Calculated properties

compound & method & remark & result \\
\hline
amorphous Hf-Y-La-O-N (cation ratio Hf:Y:La = 45:31:24, N/(N+O) = 0.5) & r2SCAN with HSE06's shift & a learned potential made the glass & calculated Tauc bandgap E_g 3.07 eV; n (λ = 633 nm) 2.389 \\
amorphous (In₀.₇₅Ga₀.₂₅)₂O₃ & r2SCAN with HSE06's shift & a learned potential made the glass & n (λ = 633 nm) 2.093 \\
amorphous Ge–Sb–Te–Se (17 at.% Ge, 27 at.% Sb, 50 at.% Te and 6 at.% Se) & r2SCAN+rVV10 & a learned potential made the glass & volumetric mass density 5.618 g/cc; Young's modulus (Y) 21.2 GPa; mean number of nearest neighbours 2.71; mean bond length ⟨d⟩ 2.782 Å; ΔE_form 0.00226 eV/atom \\
amorphous ZrLaOx (Zr:La = 78:22) & r2SCAN+rVV10 & a learned potential made the glass & volumetric mass density 5.747 g/cc; Young's modulus (Y) 119 GPa; average coordination number of the cations 6.70; mean bond length ⟨d⟩ 2.226 Å; ΔE_form -3.70 eV/atom \\
amorphous Si-Al-O-N (cation ratio Si:Al = 89:11, N/(N+O) = 0.39) & r2SCAN with HSE06's shift & a learned potential made the glass & calculated Tauc bandgap E_g 5.35 eV; n (λ = 633 nm) 1.715 \\
amorphous As48Sb11.5Se40.5 & HSE06 hybrid DFT & a learned potential made the glass & calculated E_g (without band tails) 1.89 eV \\
amorphous Zr57Hf43 oxynitride with 39% N & r2SCAN with HSE06's shift & a learned potential made the glass & calculated Tauc bandgap E_g 3.31 eV; n (λ = 633 nm) 2.476 \\
amorphous AlTaLaOx (Al:Ta:La = 59:32:9) & r2SCAN+rVV10 & a learned potential made the glass & volumetric mass density 5.554 g/cc; Young's modulus (Y) 127 GPa; average coordination number of the cations 5.22; mean bond length ⟨d⟩ 1.966 Å; ΔE_form -3.21 eV/atom \\
amorphous InGeOx (In:Ge = 91:9) & r2SCAN+rVV10 & a learned potential made the glass & volumetric mass density 6.756 g/cc; Young's modulus (Y) 103 GPa; average coordination number of the cations 5.59; mean bond length ⟨d⟩ 2.141 Å; ΔE_form -1.79 eV/atom \\
amorphous SiLaOx (Si:La = 61:39) & r2SCAN meta-GGA & a learned potential made the glass & static dielectric constant 11.9 \\
amorphous HfAlTaZrOx (Hf:Al:Ta:Zr = 39:25:23:13) & r2SCAN meta-GGA & a learned potential made the glass & static dielectric constant 17.9 \\
amorphous lanthanum aluminum oxide (La₀.₈₉Al₀.₁₁O₁.₅) & r2SCAN+rVV10 & a learned potential made the glass & volumetric mass density 6.001 g/cc; Young's modulus (Y) 82.7 GPa; average coordination number of the cations 6.15; mean bond length ⟨d⟩ 2.408 Å; ΔE_form -3.62 eV/atom \\
amorphous Fe–B–P (67 at.% Fe, 26 at.% B and 7 at.% P) & r2SCAN meta-GGA & a learned potential made the glass & volumetric mass density 6.999 g/cc; ΔE_form -0.0566 eV/atom \\
amorphous SiLaOx (Si:La = 77:23) & r2SCAN meta-GGA & a learned potential made the glass & static dielectric constant 8.03 \\
amorphous ZrHfLaOx (Zr:Hf:La = 63:22:15) & r2SCAN with HSE06's shift & a learned potential made the glass & calculated Tauc bandgap E_g 5.19 eV; n (λ = 633 nm) 2.137 \\
amorphous Si65Mg28La7 oxide & r2SCAN+rVV10 & a learned potential made the glass & volumetric mass density 2.847 g/cc; Young's modulus (Y) 75.2 GPa; average coordination number of the cations 4.39; mean bond length ⟨d⟩ 1.835 Å; ΔE_form -3.03 eV/atom \\